TlSe-type InGaSe2 (I4/mcm), +1.2% biaxial strain in the (001) plane by DFT (r2SCAN) → strain normal to the (001) plane -0.430 %